{"formula": "NiF3", "sg": "No. 15", "xc": "r2SCAN+U", "maximum on-site magnetic moment [μB]": 1.00, "Js [T]": 0.27, "magnitude of the spin polarisation P at the Fermi energy [%]": 100, "energy of the lowest non-ferromagnetic order relative to the ferromagnetic state [meV per magnetic atom]": 6}
{"formula": "Y2CoTi2N5", "sg": "No. 12", "xc": "r2SCAN", "remark": "the magnetic order is undecided", "maximum on-site magnetic moment [μB]": 1.73, "Js [T]": 0.21, "magnitude of the spin polarisation P at the Fermi energy [%]": 54, "energy of the lowest non-ferromagnetic order relative to the ferromagnetic state [meV per magnetic atom]": 0.0}